Simulation summary

At the r2SCAN+rVV10 level, a RuAl(110) (Pm3̄m)/GeO₂(101̄1) (P3₁21) junction (remark: this method failed a lab check: work of separation) shows a separation work of 1.80 J/m^2.
According to HSE06 with spin–orbit coupling, conduction electrons in ZnPdPt₂O₆ in Cmmm, no. 65 has a Seebeck coefficient at 600 K and a carrier concentration of 1e+18 cm⁻³ of -755 μV K⁻¹, a Seebeck coefficient at 600 K and a carrier concentration of 1e+19 cm⁻³ of -557 μV K⁻¹, a Seebeck coefficient at 600 K and a carrier concentration of 1e+20 cm⁻³ of -360 μV K⁻¹ and a Seebeck coefficient at 600 K and a carrier concentration of 1e+21 cm⁻³ of -178 μV K⁻¹.